PBEsol on rescaled r2SCAN geometries predicts that He trapped at a vacancy of N in tetragonal dititanium nitride (P4_2/mnm) (remark: not checked against measurements) has a log₁₀ cv for 50% He trapping at 100 °C (cv in vacancies per host atom) of -5.5, a log₁₀ cv for 50% He trapping at 400 °C (cv in vacancies per host atom) of -3.1 and a log₁₀ cv for 50% He trapping at 800 °C (cv in vacancies per host atom) of -2.0. RPBE on rescaled r2SCAN geometries predicts that He trapped at a vacancy of N in cubic hafnium nitride (Fm-3m) (remark: not checked against measurements) has a log₁₀ cv for 50% He trapping at 100 °C (cv in vacancies per host atom) of -10.7, a log₁₀ cv for 50% He trapping at 400 °C (cv in vacancies per host atom) of -6.5 and a log₁₀ cv for 50% He trapping at 800 °C (cv in vacancies per host atom) of -4.5.